First-principles data

PBEsol run on orthorhombic MgNiSb (Pnma, No. 62), wavelength: 633, thickness: 10 finished: CIELAB chroma = 7, integrated solar absorptance A_sol of an optically flat surface = 49 %, luminous transmittance in daylight (10 nm film) = 30 %, spectral width of the hyperbolic region = 0.00 eV, difference in %R between polarizations (λ = 633 nm) = 5 points, a* − b* = 2
PBEsol run on trigonal VS2 (P-3m1, No. 164), wavelength: 633, thickness: 200 finished: CIELAB chroma = 8, integrated solar absorptance A_sol of an optically flat surface = 54 %, luminous transmittance in daylight (200 nm film) = 0.0 %, spectral width of the hyperbolic region = 0.00 eV, difference in %R between polarizations (λ = 633 nm) = 20 points
r2SCAN+rVV10 run on tetragonal Y2Tl3O2 (I4/mmm, No. 139), wavelength: 633, thickness: 10 finished: CIELAB chroma = 7, integrated solar absorptance A_sol of an optically flat surface = 37 %, luminous transmittance in daylight (10 nm film) = 34 %, spectral width of the hyperbolic region = 0.75 eV, difference in %R between polarizations (λ = 633 nm) = 29 points
PBEsol run on orthorhombic PtCuIn3Sn (Pmm2, No. 25), wavelength: 800, thickness: 10 finished: CIELAB chroma = 2, integrated solar absorptance A_sol of an optically flat surface = 27 %, luminous transmittance in daylight (10 nm film) = 17 %, spectral width of the hyperbolic region = 0.00 eV, difference in %R between polarizations (λ = 800 nm) = 2 points
PBEsol run on hexagonal BaAcTe2 (P63/mmc, No. 194), wavelength: 633, thickness: 200 finished: CIELAB chroma = 16, integrated solar absorptance A_sol of an optically flat surface = 69 %, luminous transmittance in daylight (200 nm film) = 20 %, spectral width of the hyperbolic region = 0.00 eV, difference in %R between polarizations (λ = 633 nm) = 4 points
PBEsol run on cubic CaGa3 (Pm-3m, No. 221), wavelength: 633, thickness: 10 finished: CIELAB chroma = 1, integrated solar absorptance A_sol of an optically flat surface = 17 %, light transmittance τ_v for a 10-nm-thick layer = 18 %, spectral width of the hyperbolic region = 0.00 eV
PBEsol run on trigonal AgTeSe (P-3m1, No. 164), wavelength: 633, thickness: 10 finished: CIELAB chroma = 1, integrated solar absorptance A_sol of an optically flat surface = 19 %, luminous transmittance in daylight (10 nm film) = 20 %, spectral width of the hyperbolic region = 0.00 eV, difference in %R between polarizations (λ = 633 nm) = 1 points, volume-normalized absorption cross-section of a small spherical particle in water, averaged over λ = 400–700 nm = 10.9 μm² per μm³
PBEsol run on hexagonal ScMg6AlB4 (P-6m2, No. 187), wavelength: 532, thickness: 10 finished: CIELAB chroma = 4, integrated solar absorptance A_sol of an optically flat surface = 19 %, light transmittance τ_v for a 10-nm-thick layer = 26 %, spectral width of the hyperbolic region = 0.00 eV
PBEsol run on Ni2In-type Mg2Ge, wavelength: 633, thickness: 10 finished: CIELAB chroma = 4, integrated solar absorptance A_sol of an optically flat surface = 31 %, light transmittance τ_v for a 10-nm-thick layer = 12 %, spectral width of the hyperbolic region = 0.00 eV
r2SCAN+rVV10 run on hexagonal Rh3InPb2 (P-6m2, No. 187), wavelength: 633, thickness: 10 finished: CIELAB chroma = 8, integrated solar absorptance A_sol of an optically flat surface = 40 %, luminous transmittance in daylight (10 nm film) = 23 %, spectral width of the hyperbolic region = 0.42 eV, difference in %R between polarizations (λ = 633 nm) = 11 points
PBE run on cubic YSn3Sb4 (Pm-3m, No. 221), wavelength: 532, thickness: 10 finished: CIELAB chroma = 7, integrated solar absorptance A_sol of an optically flat surface = 25 %, light transmittance τ_v for a 10-nm-thick layer = 24 %, spectral width of the hyperbolic region = 0.00 eV
PBEsol run on monoclinic Ca2Pt2Al (C2/c, No. 15), wavelength: 633, thickness: 10 finished: CIELAB chroma = 8, integrated solar absorptance A_sol of an optically flat surface = 42 %, luminous transmittance in daylight (10 nm film) = 30 %, spectral width of the hyperbolic region = 0.00 eV, difference in %R between polarizations (λ = 633 nm) = 23 points, volume-normalized absorption cross-section of a small spherical particle in water, averaged over λ = 400–700 nm = 23.4 μm² per μm³
r²SCAN run on Nb2CSb (P63/mmc), wavelength: 633, thickness: 10 finished: CIELAB chroma = 5, integrated solar absorptance A_sol of an optically flat surface = 40 %, luminous transmittance in daylight (10 nm film) = 22 %, spectral width of the hyperbolic region = 0.00 eV, difference in %R between polarizations (λ = 633 nm) = 15 points
PBEsol run on cubic RhTe (Pm-3m, No. 221), wavelength: 633, thickness: 10 finished: CIELAB chroma = 11, integrated solar absorptance A_sol of an optically flat surface = 37 %, light transmittance τ_v for a 10-nm-thick layer = 20 %, spectral width of the hyperbolic region = 0.00 eV
r²SCAN run on cubic Laves phase ZrV2 finished: CIELAB chroma = 2, lightness L* = 83, CIELAB red–green component = 1, CIELAB yellow-blue coordinate b* = 1, plasma energy (minimum over polarisation directions) = 3.34 eV, integrated solar absorptance A_sol of an optically flat surface = 37 %
PBEsol run on tetragonal SrHg2Sn2 (I4/mmm, No. 139), wavelength: 800, thickness: 10 finished: CIELAB chroma = 2, integrated solar absorptance A_sol of an optically flat surface = 34 %, luminous transmittance in daylight (10 nm film) = 19 %, spectral width of the hyperbolic region = 0.40 eV, difference in %R between polarizations (λ = 800 nm) = 1 points
PBE run on tetragonal Pt2NiGe (I4/mcm, No. 140), wavelength: 633, thickness: 10 finished: CIELAB chroma = 8, integrated solar absorptance A_sol of an optically flat surface = 38 %, light transmittance τ_v for a 10-nm-thick layer = 12 %, spectral width of the hyperbolic region = 0.00 eV
r²SCAN run on orthorhombic Ca3PbSn2 (Cmcm, No. 63) finished: CIELAB chroma = 2, lightness L* = 75, CIELAB red–green component = 1, CIELAB yellow-blue coordinate b* = -2, plasma energy (minimum over polarisation directions) = 2.34 eV, reflectivity R(λ = 555 nm) = 48 %
PBEsol run on trigonal LiMgGa (P3m1, No. 156), wavelength: 300, thickness: 10 finished: CIELAB chroma = 7, integrated solar absorptance A_sol of an optically flat surface = 30 %, light transmittance τ_v for a 10-nm-thick layer = 11 %, spectral width of the hyperbolic region = 0.00 eV
PBE run on cubic NiGa2 (Fm-3m, No. 225), wavelength: 800, thickness: 10 finished: CIELAB chroma = 15, integrated solar absorptance A_sol of an optically flat surface = 28 %, light transmittance τ_v for a 10-nm-thick layer = 27 %, spectral width of the hyperbolic region = 0.00 eV
r²SCAN run on trigonal HfTiCH2 (P3m1, No. 156), wavelength: 633, thickness: 10 finished: CIELAB chroma = 9, integrated solar absorptance A_sol of an optically flat surface = 47 %, luminous transmittance in daylight (10 nm film) = 31 %, spectral width of the hyperbolic region = 0.00 eV, difference in %R between polarizations (λ = 633 nm) = 1 points
r2SCAN+rVV10 run on tetragonal HfNb2Te2 (P4/mmm, No. 123), wavelength: 633, thickness: 10 finished: CIELAB chroma = 1, integrated solar absorptance A_sol of an optically flat surface = 51 %, luminous transmittance in daylight (10 nm film) = 30 %, spectral width of the hyperbolic region = 0.19 eV, difference in %R between polarizations (λ = 633 nm) = 3 points
r²SCAN run on orthorhombic Sr2GaSn (Amm2, No. 38), wavelength: 633, thickness: 10 finished: CIELAB chroma = 2, integrated solar absorptance A_sol of an optically flat surface = 56 %, luminous transmittance in daylight (10 nm film) = 28 %, spectral width of the hyperbolic region = 0.36 eV, difference in %R between polarizations (λ = 633 nm) = 26 points
PBE run on orthorhombic PtBeSi (Pnma, No. 62), wavelength: 633, thickness: 10 finished: CIELAB chroma = 4, integrated solar absorptance A_sol of an optically flat surface = 50 %, luminous transmittance in daylight (10 nm film) = 21 %, spectral width of the hyperbolic region = 0.01 eV, difference in %R between polarizations (λ = 633 nm) = 14 points
PBEsol run on Nb5N7 (Immm), wavelength: 633, thickness: 200 finished: CIELAB chroma = 6, integrated solar absorptance A_sol of an optically flat surface = 51 %, luminous transmittance in daylight (200 nm film) = 0.0 %, spectral width of the hyperbolic region = 0.22 eV, difference in %R between polarizations (λ = 633 nm) = 14 points